Compound  Symmetry  Case  Theory  Remark  Result
substitutional Si on the Hf site near the interface of orthorhombic Hf0.5Zr0.5O2(100) on amorphous SiO2  -  6.3 Å from interface 1 on the orthorhombic Hf0.5Zr0.5O2 side, site coordinated by 7 O  HSE06  one site in one model  integrated spin density in charge state -2 0.00 μ_B; length of the shortest bond formed by the Si atom, with O, charge state -2 1.752 Å; partial charge of the silicon atom from intrinsic atomic orbitals, charge state -2 0.78 e
β-Si3N4(0001) with NH2 and NH coverages of 6.0 and 6.0 nm⁻²  -  band of the N-H stretch of weakly hydrogen-bonded NH bonded to two Si (one mode per cell) at the reacting site before the step N-H* + N-HfCl3* → (N)2HfCl2* + HCl (earlier: HfCl4 binds at N-H and loses Cl as HCl), lateral cell size 1.5 nm²  rev-vdW-DF2  not checked against measurements  infrared band strength per cell for out-of-plane polarisation 12 km/mol
reaction Al(CH3CH(CH2)CH3)(acac)* → Al(acac)* + CH3CH(CH2)CH3* on Al-terminated Ni2Al3(10-11)  -  acac: acetylacetonate  r²SCAN+rVV10//rev-vdW-DF2  the same calculation in rev-vdW-DF2 missed its lab check  Ea from the adsorbed reactant 1.19 eV
hydroxylated hexagonal La2O3(0001) (10.0 OH/nm²)  -  surface O atom (bonded to H and 2 La, and to Ta of the adsorbate; 0.1 Å above the adsorbate-free surface's top heavy atom) beside the adsorbed product of the step O-Ta(NtBu)(NEt2)2* + H2O → O-Ta(NtBu)(NEt2)(OH)* + HNEt2 (earlier: Ta(NtBu)(NEt2)3 binds at O-H and loses NEt2 as HNEt2), areal coverage of 0.83 per square nanometer  r²SCAN ΔSCF on r²SCAN+rVV10 geometries  its lab check passed, but had no case like this; one of several forms of this termination; the surface is metastable, as it has a lower form; the substrate's O line converged slowly; the product may have lower forms  O 1s BE shift from the substrate line (initial-state part only) 1.43 eV
non-crystalline In-Zn oxide of metal composition In:Zn = 1:1  -  O atom (of a hydroxyl; neighbours In at 2.19 Å (which has 5 O), In at 2.27 Å (6 O), In at 2.29 Å (6 O); H at 0.987 Å; 0.99 Å from the defect) at interstitial H (charge +1; as a hydroxyl; nearest metals In at 2.6 Å, In at 2.7 Å, In at 2.8 Å, Zn at 3.0 Å and In at 3.1 Å), broadening width 1 eV, energies corrected to reproduce the experimental peak in ZnO  r²SCAN with half a core hole  such values missed their lab check; a learned potential made the glass  O K-edge absorption onset at a cross section of 0.25 Mb 532.90 eV; O K-edge XAS centroid (528–548 eV) 540.00 eV; O K-edge XAS peak position (1st of 2 peaks) 534.5 eV; O K-edge absorption peak energy (2nd of 2 peaks) 541.1 eV
Si(100)-(2×1) with the dangling bond of each dimer atom saturated by H  -  band of the antisymmetric deformation of CH3 bonded to C (mixed with the scissor of CH2 bonded to C and N; 15 modes per cell) at the reacting site after the step Si-H* + Hf(NEt2)4 → Si-Hf(NEt2)3* + HNEt2, lateral cell size 1.2 nm²  rev-vdW-DF2  the product may have lower forms  harmonic band position averaged over modes with intensities as weights 1427 cm-1
InGaZnO4 (amorphous)  -  Ga atom (with a share of the trapped electrons; neighbours O at 1.94, 1.95 and 1.97 Å; nearest metal Zn at 2.44 Å; 1.47 Å from the defect) at an O vacancy with one H 3.4 Å away (charge -1; as H on metal; the missing O was bonded to 3 In and 1 Ga; the metals nearest to the vacant site are Ga at 1.5 Å, Zn at 1.9 Å, Ga at 2.2 Å, Zn at 3.2 Å and Ga at 3.3 Å)  HSE06 on r²SCAN geometries  such values missed their lab check; a learned potential made the glass; metals trap two of the electrons, and in HSE06 such forms are almost never as stable as charge +1; the sign means little, as η is near 1  ⁷¹Ga quadrupolar coupling constant C_Q 16.3 MHz; electric field gradient asymmetry parameter 0.92
interstitial C at the asymmetric 35.4° grain boundary (1 -4 1)/(-11 -4 5) (Σ27) in fcc Ir  -  site ranked 3 of 148 from the most stable by a learned potential, 1.06 solute atoms per nm²  r2SCAN  not checked against measurements; the solute changed the boundary's structure  energy change on moving the solute from its most stable site in bulk Ir to this site (negative if bound) -2.40 eV
α-AlF3(01-12) carrying one AlF3 adspecies  -  reaction Al* + 3 F* + 3 Hdmae(g) → Al(dmae)3(g) + 3 HF(g) (dmae = 2-dimethylaminoethoxide) at the added Al atom (originally bonded to 5 F), lateral cell area of 1.92 nm²  HSE06-D3(BJ)//r²SCAN+rVV10  r2SCAN+rVV10 missed its lab check on which materials etch  net reaction energy per atom removed 2.99 eV
fluorinated (110)-oriented rutile SnO2 with a surface fluorine concentration of 9.3 atoms nm⁻²  -  reaction Sn(dmae)3* + F* → Sn vacancy + SnF(dmae)3(g) (dmae = 2-dimethylaminoethoxide) at a top Sn atom (originally bonded to 5 O and 1 F), lateral cell area of 1.29 nm²  RPBE//r²SCAN+rVV10  not checked against measurements; a state may be metastable; crowded by its periodic images; sensitive to the slab's thickness  desorption energy (E_des) of the etch product 0.00 eV
RuAl/Hf0.5Zr0.5O2/RuAl capacitor (polar Pca2_1 (001) film, (110) electrodes, short-circuited)  -  8 ML (cation planes), ordered, CsCl-type RuAl strained in-plane to the film, sharp interfaces, single domain, cubic-fluorite reference for P, 1/2 extra O per terminal cation at the top interface, P away from the top interface  RPBE on r²SCAN+rVV10 geometries  not checked against measurements  out-of-plane electric field in the film (negative when opposite to the polarization) 0.3 MV/cm
reaction Ti(N(CH3)2)3(Cp)* → Ti(N(CH3)2)3* + (Cp)* on Si-terminated C54-TiSi2(111) precovered with 3.3 N(CH3)2 per nm²  -  simulation cell of 1.82 nm² in the surface plane  r²SCAN+rVV10//rev-vdW-DF2  the same calculation in rev-vdW-DF2 missed its lab check on clean surfaces' barriers  Ea from the adsorbed reactant 2.44 eV; transition-state energy referenced to the vapor-phase reactant 1.68 eV
cubic AlAs (aluminum arsenide)  F-43m, cubic  As substituting for Al at the As-core 60° perfect dislocation, Burgers vector 1/2⟨110⟩, line along ⟨110⟩, glide plane (111), core structure: glide set, with a 5/7 ring and a single period, one defect per 16.1 Å of line  HSE06 on r²SCAN geometries  the same calculation in r2SCAN missed its lab check in Si; includes the potential of a charged line, which depends on the cell  Eb to the dislocation (Eb > 0 attractive), EF − E_VBM = 0.65 eV 1.14 eV; Eb to the dislocation (Eb > 0 attractive), EF − E_VBM = 1.65 eV 0.87 eV
H-covered InN(000-1)  -  reaction GaCH3(g) + H* → GaH(CH3)* (insertion in a surface bond) at a surface N atom, H on three top atoms in four, 1.30 nm² cell  r²SCAN+rVV10  not checked against measurements  adsorption energy before reaction, E(adsorbed) − E(separated) -1.65 eV; energy of reaction, from isolated reactants to product -1.51 eV
a-In–Ga–Zn–O with cation ratio In:Ga:Zn = 5:1:6  -  Zn atom (bonded to 4 O at 1.89 to 2.08 Å), non-defective cell, melt-quench realization 6  LAK on r²SCAN geometries  such values missed their lab check; a learned potential made the glass  C_Q(⁶⁷Zn) 17.9 MHz
cubic (zinc blende) AlN with 18.8 cation% substitutional Mg and compensating N vacancies (6.25% of N sites)  -  stress-free, Al39Mg9N45 SQS supercell, one configuration  r²SCAN+rVV10  -  average QTAIM atomic charge of Al 2.48 e; average QTAIM atomic charge of Mg 1.66 e; average QTAIM atomic charge of N -2.48 e